Calculated properties

With HSE06 on r2SCAN geometries, we obtain for Pb-substituted 4H-SiC (P63mc, dopant concentration 7.6×10²⁰ cm⁻³, 1.56% of C positions) (neutral dopants periodically arranged on hexagonal sites (4 Si neighbors, symmetry 3m), undoped lattice constants from r2SCAN, SOC omitted) (remark: not checked against measurements; another form is close in energy, and other methods may prefer it) a calculated mean energy of the second-lowest Pb p level in the gap (above the valence band edge) of 1.25 eV, a calculated bottom of the second-lowest Pb p level in the gap (above the valence band edge) of 1.20 eV, a calculated top of the second-lowest Pb p level in the gap (above the valence band edge) of 1.32 eV, a filling of the second-lowest Pb p level in the gap of 100 % and a share on Pb of the second-lowest Pb p level in the gap of 31 %.

Calculations on the etch step (*O)SiF3 + CF3(g) → *O• + SiF3(CF3)(g) (CF3• breaking the last Si-O back bond, from the Si side; once the site has reacted with 2 HF) on amorphous SiO2 film surface carrying 4.1 fluorine atoms per nm² (Si site, starting bonds (Å): F 1.56, F 1.57, F 1.57, O 1.60, cell 1.45 nm²) with HSE06-D3(BJ)//r2SCAN+rVV10 with a CCSD(T) cluster correction (remark: not checked against measurements; one patch of a glass that a learned potential made; one site of one small amorphous model; the surface is metastable, as it has a lower form) yield a binding energy of the reactant on the surface before reaction (negative if bound) of -0.13 eV.

With r2SCAN+rVV10, we obtain for the etch step F2(g) → F (on a further Ge) + F (on a further Si), with the surface's Ge-Si parted (the first reaction of F2 near the Si-Ge back bond of (*Ge)SiF3; once the site has reacted with 2 F2) on (100)-(2×1) Si0.5Ge0.5 with one F on each dimer atom (near the site: one Ge atom starts bonded to Si at 2.36, Ge at 2.43, Ge at 2.44, Ge at 2.45 Å, 1.22 nm² cell) (remark: this method missed its lab check on barriers; another bond may react more easily; one random arrangement of the alloy; the saddle may be that of another motion) a barrier height measured from the adsorbed state of 0.06 eV, a TS energy relative to separated reactants of -0.10 eV, an energy barrier for the back reaction of 7.57 eV and a max_(i<j) (Ej − Ei) along the reaction path of 0.06 eV.

With r2SCAN on r2SCAN+rVV10 geometries, we obtain for the reaction Si-C + HBr → Si-Br + H-C of one molecule with one Si-C bond in amorphous silicon oxycarbide with 9% C and no H (modelled as Si42C10O64) (at one 1.88 Å bond picked for a low transition state, with the attacked Si bonded to 2 O and 2 C, and the leaving C to 4 Si at angles of 87°, 109° and 139° to the bond) (remark: the same calculation in r2SCAN+rVV10 missed its lab check on reaction energies; the glass is a bond-switching model) a ΔEr with respect to the isolated gas molecule and the empty glass host (exothermic if < 0) of 1.31 eV.

Calculations on an O atom (bonded to 3 In at 2.09 to 2.21 Å) (the higher in coupling of 2 such) in amorphous In-Ga-Zn oxide (In:Ga:Zn = 10:1:1) (defect-free, quenched sample 5) with HSE06 on r2SCAN geometries (remark: such values missed their lab check; a learned potential made the glass) yield a nuclear quadrupole coupling constant C_Q of ¹⁷O of 4.95 MHz.

Calculations on an O atom (bonded to 3 In; 3.56 Å from the defect) at interstitial H (charge -1; as H on metal; nearest metals Zn at 1.6 Å, In at 2.0 Å, In at 3.3 Å, In at 3.3 Å and Zn at 3.4 Å) in a-InGaZnO (In:Ga:Zn = 5:1:6) with HSE06 on r2SCAN geometries (remark: such values missed their lab check; a learned potential made the glass; usually not the lowest form at this charge) yield a nuclear quadrupole coupling constant C_Q of ¹⁷O of 5.17 MHz.

With LDA on r2SCAN+rVV10 geometries, we obtain for a substrate-free ZrO2 film 6 cation layers thick, cut parallel to the (101) plane of the tetragonal P42/nmc crystal (planes indexed in a 3.6 Å × 3.6 Å × 5.2 Å cell, no surface passivation, 1 substitutional Zn (Zr site, 2nd cation layer) and 1 vacant O site per 45 Å² cell) (remark: the same calculation in r2SCAN+rVV10 missed its lab check; the doped film is only metastable with the dopants in the middle; includes a rearrangement of a face with the dopants in the middle) an E_seg (vs. film center, < 0 favorable) of -1.115 eV per Zn.

With harmonic transition-state theory on r2SCAN+rVV10//rev-vdW-DF2, we obtain for the reaction CH3N(CH2)CH3* → CH3N(CH2)CH2* + H* on Al/Cu-terminated η2-CuAl(001) (axes b < c < a) (remark: the same calculation in rev-vdW-DF2 missed its lab check on barriers) a base-10 logarithm of the forward reaction rate constant in s⁻¹ at 200 °C of -1.3, a base-10 logarithm of the forward reaction rate constant in s⁻¹ at 300 °C of 1.1, a base-10 logarithm of the forward reaction rate constant in s⁻¹ at 400 °C of 2.9 and a lg(k_rev/s⁻¹) at 300 °C, site-normalised, unit coverages of 1.0.

Calculations on a Ga atom (with a share of the trapped electrons; neighbours O at 1.88, 1.92 and 2.06 Å; nearest metal Ga at 2.54 Å; 1.38 Å from the defect) at an O vacancy holding one H (charge -1; as H on metal; the missing O was bonded to 3 Ga; nearest metals Ga at 1.4 Å, Ga at 1.5 Å, Ga at 2.6 Å, Ga at 2.8 Å and Ga at 3.4 Å) in Ga2O3 in the amorphous phase with LAK on r2SCAN geometries (remark: such values missed their lab check; a learned potential made the glass; the structure isn't a minimum in HSE06; metals trap two of the electrons) yield a gallium-71 quadrupolar coupling C_Q of 28.9 MHz and an electric field gradient asymmetry parameter of 0.47.

With DFT-r2SCAN, we obtain for β-Ga2O3 (C2/m) with P on 1.67% of the Ga sites (6.3×10²⁰ cm⁻³) (periodic array of neutral dopants, site beside 4 O, at the undoped r2SCAN lattice, site symmetry m, no spin-orbit coupling) (remark: not checked against measurements) a VBM energy of the doped crystal relative to the pristine VBM, after alignment at the host cores of -0.024 eV, an unfolded weight at the valence band edge Ev of 94 %, a P contribution to the valence band maximum of 0.0 %, a CBM energy of the doped crystal relative to the pristine CBM, after alignment at the host cores of -0.071 eV, a conduction-band-edge spectral weight after doping of 99 % and a fraction of the conduction band edge state on phosphorus of 0.5 %.

With DFT-HSE06, we obtain for Ti on Hf's site next to Y on Hf's site in monoclinic HfO2 (P21/c) (charge 0, spin 1/2, about C1 symmetry, nucleus: Hf with 7 O at 2.00 to 2.30 Å, 2.17 Å from the atom with the most spin) (remark: a lower, rearranged state exists; the isotropic part lacks core polarization) a principal component of A(¹⁷⁷Hf) with the smallest absolute value of -18.4 MHz, an intermediate-magnitude principal value of the ¹⁷⁷Hf hyperfine tensor of -20.5 MHz and a ¹⁷⁷Hf HFC principal value Aii (greatest in magnitude) of -21.4 MHz.

Calculations on the reaction Si-CH3 + H2S → Si-SH + CH4 of one molecule with one Si-CH3 bond in hydrogenated a-SiC containing 42 atom % H (Si40C44H60 supercell) (for one 1.85 Å bond chosen for a low-energy transition state, attacked Si bonded to 4 C, leaving C bonded to 3 H and 1 Si at 105°, 111° and 116° to that bond) with PBE0-D3(BJ) on r2SCAN+rVV10 geometries (remark: barely checked against measurements; the glass is a bond-switching model; probably about 0.2 eV too low, to judge by coupled cluster on molecules) yield a relative TS energy ΔETS (w.r.t. the gas-phase reactant and guest-free glass) of 1.78 eV and an activation energy Ea from the lowest-energy pre-reaction state at the bond of 1.88 eV.